Within r2SCAN shifted to the HSE06 gap, Ca2GeO4 (calcium orthogermanate) (space group P21/c) is found to have an onset of direct absorption at 1 per μm of 5.75 eV, a computed onset above band gap of 0.21 eV, an onset of direct absorption at 10 per μm of 6.61 eV, a direct absorption at 589 nm of 0.00 per μm and an efficiency of an ideal solar cell 0.5 μm thick by direct absorption of 0.0 %.